rev-vdW-DF2//r2SCAN+rVV10 predicts that the reaction C4H12NOSi* + H* → C4H13NOSi at a full inhibitor layer of bis(dimethylamino)dimethylsilane (bound by SiMe2(NMe2)2 + H* → SiC4H12N* + C2H7N; 2.1 per nm²) on amorphous SiO2 surface with an OH density of 4.1 nm⁻² (lateral cell area: 1.45 nm²) (remark: r2SCAN+rVV10 missed its lab check on layers' densities and losses; a lower path may exist; one patch of a glass that a learned potential made; the products lie above the transition state; the slab has a lower form) has an activation barrier of 1.53 eV.